Simulation summary

formula; space group; case; functional; remark; ionization potential [eV]
GeHfO8Sn2; Immm; (001)-oriented surface, 10.0 Å thin film; DFT (r2SCAN); -; 7.20
Mg2PbS3; P-3m1; (11-20)-oriented surface, 3.8 Å thin film; HISS; -; 6.55
O4TaTi; P2/c; (001)-oriented surface, 7.5 Å thin film; hybrid DFT (HSE06); -; 4.93
O4Sn3Zn; -; 2D slab; DFT-PBEsol; doubtful; 3.08
RbPS3; Immm; (110) surface, 16.1 Å film; TASK; -; 5.47
BiInS2; C2/m; (010)-oriented surface, 9.3 Å thin film; EV93; -; 4.21
CdO (cadmium oxide); P6_3/mmc; (0001)-oriented surface, 4.7 Å thin film; DFT-PBEsol; -; 5.47
CdPb4S5; Immm; (010)-oriented surface, 11.7 Å thin film; HSE12s; -; 4.68